DFT-r2SCAN predicts that ordered Cd0.5Mg0.5S0.25Te0.25Se0.5 in Amm2, #38 has a directionally averaged hole effective mass (harmonic mean) of 0.415 m₀, a highest Gamma-point phonon wavenumber of the calculated cell of 312.7 cm^-1 and a Cd2Mg2SSe3–Cd2Mg2STe3 mixing energy (Amm2 endmembers as reference) of 15.34 meV per atom. optB86b-vdW predicts that Ni10SnSb in C2/m, #12 (remark: doubtful: it includes the strain energy of another functional's geometry) has a ΔH_f of -0.1 eV/atom. PBEsol+D3(BJ) predicts that Li2O (lithia) in P42/mnm, #136 has a ΔH_f of -1.9 eV/atom. Experiment gives Li2O (Fm-3m) a formation enthalpy of -599 kJ/mol (298 K). DFT-HSE06 predicts that RbCs2TeH in P4/mmm, #123 has a calculated electronic band gap of 2.7 eV. DFT-r2SCAN predicts that ordered Zn0.25Hg0.75S in Amm2, #38 has a highest Gamma-point phonon wavenumber of the calculated cell of 311.3 cm^-1 and a ZnS–HgS mixing energy (P42/mnm endmembers as reference) of 21.35 meV per atom. DFT-r2SCAN predicts that Mg2Sc2Ag3Zn in P-4m2, #115 has a calculated density of 5.899 g/cm^3, a mean nearest-neighbor separation of 2.881 Å, a lattice constant a of 4.721 Å, a lattice parameter c of 6.664 Å and an average distance from the Ag site to its 8 nearest neighbors of 2.893 Å. DFT-HSE06 predicts that ScHfNi in P4/nmm, #129 (in the YHfNi lattice) has a calculated electronic band gap of 0.0 eV. PET-OMat-S (machine-learned potential) gives ordered Pb2Si0.5Ge2.5 in Cm, #8 (in the Sn4SiGe5 lattice) a frequency of the lowest Γ-point optical mode (negative values denote imaginary frequencies) of 10.23 cm^-1. GW (G0W0@PBEsol) predicts that 3R-copper indium oxide has a calculated electronic band gap of 1.4 eV. OFR2 predicts that MgYAg2 in Fm-3m has a calculated electronic band gap of 0.0 eV. r²SCAN+D3(BJ) gives Nb2TiSnS8 in P-1, #2 a density of states within about 0.4 eV of the Fermi energy of 0.422 states/eV per atom and a highest Gamma-point phonon wavenumber of the calculated cell of 344.1 cm^-1. DFT-HSE06 gives LaYNi4In2 in P-6m2, #187 a density of states within about 0.2 eV of the Fermi energy of 0.450 states/eV per atom, a modulus of rigidity (Hill average) of 32.21 GPa, an aggregate Young's modulus Y (VRH) of 85.43 GPa, an elastic modulus C11 of 149.5 GPa, an elastic modulus C12 of 85.54 GPa and an elastic modulus C13 of 47.85 GPa.